Within r2SCAN, with independent particles, monoclinic palladium sulfide (Pd6S) (space group P21/c) (gap: HSE06, wavelength: 193, period: 100, width: 30, height: 150) is found to have a 193 nm refractive index (RI) of the film of 1.28 and an extinction coefficient k of the film at 193 nm of 1.25.
Within r2SCAN, with independent particles, monoclinic BaRhBi intermetallic (space group C2/m) (gap: HSE06, wavelength: 193, period: 100, width: 30, height: 150) is found to have a 193 nm refractive index (RI) of the film of 1.52 and an extinction coefficient k of the film at 193 nm of 1.84.
Within r2SCAN with the gap of HSE06, with independent particles, Al2Mo3O12 (space group Pbcn) (gap: HSE06, wavelength: 193, period: 100, width: 30, height: 100) is found to have a 193 nm refractive index (RI) of the film of 2.24 and an extinction coefficient k of the film at 193 nm of 1.18.
Within r2SCAN, with independent particles, Sc3MgAg4 (space group P4/mmm) (gap: HSE06, wavelength: 193, period: 100, width: 30, height: 150) is found to have a 193 nm refractive index (RI) of the film of 1.48 and an extinction coefficient k of the film at 193 nm of 2.09.
monoclinic Bi2OF4 (space group C2/c) (gap: own, wavelength: 193, period: 100, width: 30, height: 150) was studied in r2SCAN+rVV10, with independent particles, where its 193 nm refractive index (RI) of the film equals 2.52 and its extinction coefficient k of the film at 193 nm equals 1.10.
InTe (space group Fm-3m) (gap: HSE06, wavelength: 193, period: 100, width: 30, height: 150) was studied in PBEsol, with independent particles, where its 193 nm refractive index (RI) of the film equals 1.22 and its extinction coefficient k of the film at 193 nm equals 2.17.
Within r2SCAN+rVV10, with independent particles, tetragonal gallium telluride (Ga4Te) (space group I4/m) (gap: HSE06, wavelength: 193, period: 100, width: 30, height: 300) is found to have a 193 nm refractive index (RI) of the film of 0.37 and an extinction coefficient k of the film at 193 nm of 2.20.
Within r2SCAN, with independent particles, monoclinic La3Pt4In7 intermetallic (space group C2/m) (gap: HSE06, wavelength: 193, period: 100, width: 30, height: 150) is found to have a 193 nm refractive index (RI) of the film of 1.28 and an extinction coefficient k of the film at 193 nm of 1.90.
trigonal scandium carbide (Sc2C) (space group P-3m1) (gap: HSE06, wavelength: 193, period: 100, width: 30, height: 150) was studied in r2SCAN, with independent particles, where its 193 nm refractive index (RI) of the film equals 1.88 and its extinction coefficient k of the film at 193 nm equals 1.51.
Within r2SCAN, with independent particles, Mn5ZnGa4 (space group P-1) (gap: HSE06, wavelength: 193, period: 100, width: 30, height: 150) is found to have a 193 nm refractive index (RI) of the film of 1.62 and an extinction coefficient k of the film at 193 nm of 2.52.
TbCrO4 (space group I41/a) (gap: own, wavelength: 193, period: 100, width: 30, height: 150) was studied in r2SCAN+U, with independent particles, where its 193 nm refractive index (RI) of the film equals 2.41 and its extinction coefficient k of the film at 193 nm equals 1.25.